Computed values

Compound  Case  Method  Remark  Shortest bond from adsorbate Mo to surface Si [Å]  Shortest bond from adsorbate Mo to surface Mo [Å]  Shortest bond from adsorbate I to surface Si [Å]  Longest Mo-I bond length within the adsorbate [Å]
MoI₄ on Si-terminated tetragonal MoSi₂(112) in the presence of preadsorbed hydrogen (7.3 × 10¹⁴ atoms/cm²)  surface cell area 1.24 nm²  rev-vdW-DF2  the surface itself rearranges; the layer rearranges into a higher form than its reference, and a lower one may exist; it may split as it lands  2.39  3.27  2.64  2.94